Computed values

ωB97X-D3(BJ) predicts that gaseous SnH3(NHMe) (name: trihydrido(methylamido)tin) has a shortest Sn–H bond length (central atom to ligand) of 1.701 Å, a maximum centre-to-ligand Sn–H distance of 1.712 Å, a r(Sn-N) of 2.021 Å, a smallest ∠(H–Sn–H) of 109 °, a largest angle subtended at Sn by two H atoms of 112 ° and a smallest ∠(H–Sn–N) of 106 °.
ωB97X-D3(BJ) gives gaseous SnH3(tBu)⁻ (doublet, anion of: (tert-butyl)trihydridotin) (remark: the ion is at best metastable) a shortest Sn–H bond length (central atom to ligand) of 1.769 Å, a maximum centre-to-ligand Sn–H distance of 1.856 Å, a Sn–C distance (center to ligand) of 2.373 Å, a smallest ∠(C–Sn–H) of 92 °, a ∠(C–Sn–H)_max of 171 ° and a smallest ∠(H–Sn–H) of 94 °.
ωB97X-D3(BJ) predicts that gaseous SnH2F2⁺ (doublet, cation of: difluorodihydridotin) has a shortest Sn–H bond length (central atom to ligand) of 1.669 Å, a maximum centre-to-ligand Sn–H distance of 2.273 Å, a Sn–F distance (center to ligand) of 1.855 Å, a F–Sn–F valence angle of 108 °, a smallest ∠(F–Sn–H) of 88 ° and a ∠(F–Sn–H)_max of 125 °.